Simulation summary

Task: estimate the r2SCAN result for Co4LaNi (P-6m2).
Answer: total magnetic moment per atom 1.1 Bohr magnetons per atom

Q: What does r2SCAN give for AuHg6Tb (Fm-3m) (remark: 4f moments left out)?
A: The total magnetic moment per atom is 0.0 Bohr magnetons per atom.

Task: estimate the r2SCAN result for Br2IMgRb (P4/mbm).
Answer: total magnetic moment per atom 0.0 Bohr magnetons per atom

Task: estimate the r2SCAN+rVV10 result for Br6Cs2GaY (Fm-3m).
Answer: total magnetic moment per atom 0.0 Bohr magnetons per atom

Task: estimate the r2SCAN result for GeHfS (P4/nmm).
Answer: total magnetic moment per atom 0.0 Bohr magnetons per atom

Q: What does PBE give for ClNdTe (Pnma) (remark: 4f moments left out)?
A: The total magnetic moment per atom is 0.0 Bohr magnetons per atom.

Q: What does r2SCAN give for PbBr2 (Fm-3m)?
A: The total magnetic moment per atom is 0.0 Bohr magnetons per atom.

Task: estimate the r2SCAN result for Er2InPd5 (P4/mmm) (remark: 4f moments left out).
Answer: total magnetic moment per atom 0.0 Bohr magnetons per atom

Task: estimate the PBE result for Cs3Sb (P63/m).
Answer: total magnetic moment per atom 0.0 Bohr magnetons per atom

Task: estimate the r2SCAN+rVV10 result for Rb3Nb2AsSe11 (Cc).
Answer: total magnetic moment per atom 0.0 Bohr magnetons per atom

Q: What does r2SCAN give for Mg2Ni3O5 (C2/m)?
A: The total magnetic moment per atom is 0.0 Bohr magnetons per atom.

Task: estimate the r2SCAN result for GeMn2SiY (I4mm).
Answer: total magnetic moment per atom 0.0 Bohr magnetons per atom

Q: What does PBE give for LiYS2 (R-3m)?
A: The total magnetic moment per atom is 0.0 Bohr magnetons per atom.

Task: estimate the PBE result for Co3H12Li5 (Im-3m).
Answer: total magnetic moment per atom 0.0 Bohr magnetons per atom

Task: estimate the r2SCAN result for CrNi2Si2V (P21/m).
Answer: total magnetic moment per atom 0.0 Bohr magnetons per atom

Q: What does r2SCAN give for CdK4P2 (R-3m)?
A: The total magnetic moment per atom is 0.0 Bohr magnetons per atom.